Calculated properties

Within r2SCAN + spin-orbit coupling, electrons in chalcopyrite AgAlS2 (space group I-42d) is found to have a Seebeck coefficient at 900 K (doping 1e+18 per cm³) of -459 μV/K, a Seebeck coefficient at 900 K (doping 1e+19 per cm³) of -265 μV/K and a Seebeck coefficient at 900 K (doping 1e+20 per cm³) of -104 μV/K.

Ag$_4$HgGe$_2$S$_7$ (space group Cc, No. 9) was studied in r2SCAN, where its refractive indices for light polarised (at θ = 35° from z and φ = 180° from x) equals 2.634, its refractive indices for light polarised (along b) equals 2.638 and its refractive indices for light polarised (at θ = 55° from z and φ = 0° from x) equals 2.771.

the tin arsenide Sn$_4$As$_3$ (space group R$\bar{3}$m, No. 166) was studied in PBEsol + spin-orbit coupling, where its superconducting temperature at other mu star (0.10) equals 1.1 K and its superconducting temperature at other mu star (0.16) equals 0.24 K.

Electrons in K2CuCl3 (space group Pnma) was studied in r2SCAN + spin-orbit coupling, where its Seebeck coefficient at 900 K (doping 1e+18 per cm³) equals -538 μV/K, its Seebeck coefficient at 900 K (doping 1e+19 per cm³) equals -341 μV/K and its Seebeck coefficient at 900 K (doping 1e+20 per cm³) equals -158 μV/K.

the mercury cadmium selenide HgCd$_3$Se$_4$ (space group P$\bar{4}$3m, No. 215) was studied in r2SCAN, where its Frohlich binding (hole) equals 21 meV and its Frohlich binding (electron) equals 7 meV.

the manganese tin selenide MnSnSe$_4$ (space group P2/m, No. 10) (at 300 K) was studied in r2SCAN+rVV10, where its frequency below which heat is carried (50%) equals 48 cm-1 and its frequency below which heat is carried (90%) equals 97 cm-1.

Within r2SCAN, CsSi(P$_2$O$_7$)F (space group P2$_1$, No. 4) (remark: signs depend on the cell's orientation) is found to have a Pockels coefficient (r22) of -1.73 pm/V, a Pockels coefficient (r43) of 0.87 pm/V, a Pockels coefficient (r61) of 0.66 pm/V, a Pockels coefficient (r32) of 0.65 pm/V, a Pockels coefficient (r12) of 0.33 pm/V and a Pockels coefficient (r63) of 0.10 pm/V.

BiNiIO$_6$ (space group P$\bar{3}$1c, No. 163) was studied in r2SCAN (remark: without LO-TO splitting), where its top optical phonon equals 715 cm⁻¹.

CuBSe2 (space group C2/m) was studied in r2SCAN + spin-orbit coupling (remark: The undoped crystal's own electrons and holes change the coefficient by 10 μV/K or more up to 10²¹ per cm³ at 300 K, up to 10²¹ at 600 K and up to 10²¹ at 900 K, and the second set's often at heavier doping and lower temperature too. Those values hang on the overlap, and on giving electrons and holes the same relaxation time. r2SCAN can close a real gap), where its undoped carriers of each sign (300 K) equals 5.8e+20 per cm³, its undoped carriers of each sign (600 K) equals 6.5e+20 per cm³ and its undoped carriers of each sign (900 K) equals 7.7e+20 per cm³.

Hg$_2$Ge$_2$AsP$_3$ (space group C2, No. 5) was studied in r2SCAN, where its energy of formation equals 0.00 eV per atom.

Within r2SCAN, the calcium zirconium tin nitride Ca$_3$Zr$_2$SnN$_6$ (space group C2/m, No. 12) is found to have a highest polar longitudinal frequency of 616 cm-1.

Within HSE06 + spin-orbit coupling, holes in the valence band of La$_2$Ti$_2$O$_5$S$_2$ (space group I4/mmm, No. 139) is found to have a Seebeck coefficient at 600 K (doping 1e+18 per cm³) of 581 μV/K, a Seebeck coefficient at 600 K (doping 1e+19 per cm³) of 384 μV/K, a Seebeck coefficient at 600 K (doping 1e+20 per cm³) of 200 μV/K and a Seebeck coefficient at 600 K (doping 1e+21 per cm³) of 99 μV/K.